When Ag2Al in P-62m is calculated with DFT (r2SCAN), the incompressibility is 109 GPa.